Computed values

compound	symmetry	system	functional	remark	total energy with respect to the ferromagnetically initialised solution [meV per Co atom]
Sc<sub>5</sub>Co<sub>4</sub>Sb	P4/mmm	(110)-layered antiferromagnetic order	HSE06	doubtful: it includes the strain energy of another functional's geometry	167.4
Co3Pt5	Cmmm	spins alternating (100) planes	r2SCAN	doubtful: the reference from which the result counts may be unsound	-18.75